Calculated properties

According to DFT-r2SCAN, a substitutional Hf impurity at the Zr site (Hf_Zr) in Nb4Ta3Zr (P4/mmm) (1 out of 4) has a lattice constant a of 4.706 Å, a lattice constant c of 6.696 Å, a mean distance from the doped site to its 8 nearest neighbours of 2.924 Å and a change in volume per atom of -0.081 %.

According to DFT-r2SCAN, a substitutional As impurity at the Co site (As_Co) (site 2 of 2) in C14 Co2Ta (1 out of 24) has a lattice constant a of 4.785 Å, a lattice constant c of 7.803 Å, a mean distance from the doped site to its 6 nearest neighbours of 2.423 Å and a change in volume per atom of 0.228 %.

At the DFT-PBEsol level, a (11-20)-oriented film of VTi2WC4 (ca. 8 Å thick) shows a lattice constant a of 5.218 Å, a lattice constant b of 10.00 Å, a mean distance to the nearest neighbour of 2.023 Å and a height between the outermost atoms of 6.197 Å.

At the DFT-r2SCAN level, a substitutional Nb impurity at the Ti site (Nb_Ti) (site 2 of 3) in Ti3HfO8 (Cm) (1 out of 9) shows a lattice constant a of 10.57 Å, a lattice constant b of 3.862 Å, a lattice constant c of 7.692 Å, a mean distance from the doped site to its 6 nearest neighbours of 1.994 Å and a change in volume per atom of 1.081 %.

According to DFT-r2SCAN, Bi substituting for Cd in CdB2GeO6 (R-3) (1 in 4) has a lattice constant a of 4.732 Å, a lattice constant c of 15.62 Å, a mean distance from the doped site to its 6 nearest neighbours of 2.390 Å and a change in volume per atom of 4.124 %.

According to DFT-r2SCAN, Te substituting for Sb (site 4 of 6) in In5Al3Sb8 (Amm2) (1 in 16) has a lattice constant a of 4.536 Å, a lattice constant b of 9.149 Å, a lattice constant c of 25.65 Å, a mean distance from the doped site to its 4 nearest neighbours of 2.860 Å and a change in volume per atom of 1.098 %.

At the DFT-r2SCAN level, Al3LaSi (I4mm) shows a lattice constant a of 4.252 Å and a lattice constant c of 11.13 Å.

At the DFT-r2SCAN level, As substituting for Si (next to 3 Mo, 5 Si and 2 W) in W3MoGe2Si6 (C2/m) (1 in 18) shows a lattice constant a of 8.548 Å, a lattice constant b of 3.247 Å, a lattice constant c of 12.55 Å, a mean distance from the doped site to its 10 nearest neighbours of 2.662 Å and a change in volume per atom of 0.680 %.